DFT results

[r²SCAN] amorphous InGaZnO4 (cooled at 270 K/ps), O atom (neighbours Ga at 1.87 Å (which has 4 O), Ga at 2.04 Å (5 O), Zn at 2.24 Å (5 O), In at 2.25 Å (6 O), Zn at 2.48 Å (3 O); 3.72 Å from the defect) at an O vacancy (charge 0; the missing O was bonded to 1 In and 2 Zn; nearest metals Zn at 1.4 Å, In at 1.7 Å, Zn at 1.8 Å, In at 3.2 Å and Zn at 3.5 Å) (remark: such values missed their lab check; a learned potential made the glass; the structure isn't a minimum in HSE06): ¹⁷O C_Q = 3.82 MHz, electric field gradient asymmetry parameter = 0.45